Simulation summary

γ-AgI ((001)-plane biaxial strain: +3%, cell clamped out of plane) was studied in PET-OMAD-S (machine-learned potential), where its elastic strain energy equals 11.46 meV per atom and its average in-plane stress (σ<sub>xx</sub> + σ<sub>yy</sub>)/2 (tensile > 0) equals 1.687 GPa.